Formula	Space group	Case	Method	Remark	Result
(11-20)-oriented Ga2AlBAs4 surface	R3m	3.9 Å film	SevenNet-0 (machine-learned potential)	-	surface energy per unit area 0.32 J/m2
(110)-oriented Ta2CN surface	Cmc21	12.4 Å film	rev-vdW-DF2	doubtful: it includes the strain energy of another functional's geometry	surface energy per unit area 3.17 J/m2
sodium iron bismuth oxide NaFe2BiO6	R3	V_Fe[0] (site 1 of 2), 40-atom cell	N12-SX	-	calculated gap between the highest occupied and lowest unoccupied levels 0.000 eV; cell spin magnetic moment 24 μ_B; largest single-site spin moment (m_max) 3.395 μ_B
barium tantalum tin oxide Ba3TaSn2O9	P2/m	V_O[0] (site 4 of 4), 30-atom cell	HSE06	-	electronic density of states near the Fermi level (within about 0.4 eV) 0.000 states/eV per atom
CuSn2GaO4	C2/m	(100) surface, 16.9 Å film	LDA	doubtful: it includes the strain energy of another functional's geometry	surface energy per unit area 0.45 J/m2
Au-Ag-In compound AuAg15In4	P4/mmm	Ga_In (site 2 of 2), 1 in 8	PBEsol	-	electronic density of states near the Fermi level (within about 0.4 eV) 0.300 states/eV per atom
Ga4TeSeS2	Pm	-	HISS	-	calculated bandgap 2.19 eV
Ir3PtGa4	P4/mmm	neutral Ga-on-Ir antisite (next to 8 Ga, 5 Ir and 1 Pt), 32-atom cell, from the pure elements	PBEsol	-	ΔEf 1.61 eV
(110)-oriented La4As2TeS surface	Imma	15.3 Å film	r2SCAN	-	work function 2.71 eV
(001)-oriented marcasite-type nickel diselenide surface	Pnnm	7.3 Å film	PBEsol	-	electronic density of states near the Fermi level (within about 0.2 eV) 0.462 states/eV per atom
PdGeS2Se	C2/m	-	DD-r2SCANH	-	calculated maximum gap around the Fermi energy 2.086 eV; calculated gap between the highest occupied and lowest unoccupied levels 2.086 eV
PtFeO2	-	(11-20) film, about 8 Å thick (on the ordered crystal's own axes), with Ni for the outermost Fe	PBEsol	-	electronic density of states near the Fermi level (within about 0.2 eV) 0.825 states/eV per atom; spin polarization ratio near the Fermi energy -45.65 %; largest single-site spin moment (m_max) 1.284 μ_B
CaLaAl2Si2	P-3m1	neutral Ca interstitial, 24-atom cell	vdW-DF-cx	-	electronic density of states near the Fermi level (within about 0.4 eV) 0.401 states/eV per atom
Sn3Ge11Si2	P3m1	Bi_Sn (site 1 of 3), 1 in 9	r2SCAN	-	lattice parameter along the a axis 4.123 Å; c-axis length 27.01 Å; mean dopant-site bond length (CN = 4) 2.716 Å; lattice volume change on a per-atom basis 0.890 %
Ca-Zn-Ga compound CaZn3Ga	I4mm	(100) slab, 4.2 Å film	r2SCAN	-	work function 3.56 eV
plutonium ruthenium silicide PuRu2Si2	I4/mmm	In_Si, 1 in 10	PBEsol	-	electronic density of states near the Fermi level (within about 0.4 eV) 1.750 states/eV per atom; spin polarization ratio near the Fermi energy 69.32 %; cell spin magnetic moment 25.34 μ_B; largest single-site spin moment (m_max) 4.778 μ_B
platinum nickel selenide Pt3NiSe8	R-3m	Cl_Se (next to 3 Pt), 1 in 32	r2SCAN+D3(BJ)	-	electronic density of states near the Fermi level (within about 0.4 eV) 0.249 states/eV per atom
cadmium zinc selenide Cd2Zn3Se5	R3m	(11-20) slab, 6.1 Å film	WC	-	electron affinity (EA) 3.88 eV
Pt2Au	I4/mmm	-	HSEsol	-	electronic density of states near the Fermi level (within about 0.2 eV) 0.884 states/eV per atom; mean carrier speed at the Fermi energy 4.784 10⁵ m/s
Ba-Pt-Ga compound BaPt2Ga2	P4/nmm	-	MACE-MPA-0 (machine-learned potential)	-	enthalpy of formation -0.81 eV atom⁻¹
Ca-Zn-Al compound Ca4Zn2Al	R-3m	-	PBEsol	without LO-TO splitting	highest-frequency Γ mode without LO–TO splitting 227 cm-1
Zr-Ni-Bi compound Zr4NiBi2	I4/mcm	-	r2SCAN	-	enthalpy of formation -0.44 eV atom⁻¹
In2SeS	Pmn21	-	r2SCAN+D3(BJ)	-	orientationally averaged effective hole mass (harmonic average) 0.294 m_0
Al4PAsSb2	Amm2	C_P, 1 in 4	r2SCAN	-	substitution energy 2.60 eV